trigonal ZnGeSe<sub>2</sub> (space group P3m1, No. 156) / vdW-DF3-opt1 / calculated band gap 1.00 eV
rhombohedral InGa<sub>3</sub>P<sub>3</sub>Bi (space group R3m, No. 160) / GFN1-xTB (tight binding) / elastic constant C44 24.00 GPa / Poisson's ratio (Hill average) 0.313 / longitudinal speed of sound in a polycrystal 4.351 km/s / transverse speed of sound in a polycrystal 2.269 km/s / elastic Debye temperature 254.4 K
trigonal HfSn<sub>4</sub>S<sub>3</sub>Se<sub>7</sub> (space group P3m1, No. 156) / PET-OMat-S+D3(BJ) (machine-learned potential) (remark: without LO-TO splitting) / highest zone-center phonon frequency 318 cm⁻¹
In3AlP2Sb2 (space group Pmm2), on the lattice of In3AlAs2Sb2 / SCAN0 / calculated smallest direct gap 1.286 eV
cubic Mo<sub>6</sub>PtIr (space group Pm-3, No. 200) / PBEsol / calculated band gap 0.00 eV
orthorhombic FrCsRb<sub>2</sub>Pt<sub>2</sub>H<sub>4</sub> (space group Amm2, No. 38) / PET-MAD-S 1.6 (machine-learned potential) / bulk modulus 16 GPa
orthorhombic Cd<sub>3</sub>ZnTe<sub>2</sub>S<sub>2</sub> (space group Pmm2, No. 25) / rSCAN / hole mass (harmonic mean over directions) 0.250 m_e
monoclinic KSnH (space group P2<sub>1</sub>/m, No. 11) / PBEsol on HSE06 bands + SOC / electron mobility at 300 K (mean over directions) 314.5 cm²/(V s) / hole mobility at 300 K (mean over directions) 43.27 cm²/(V s)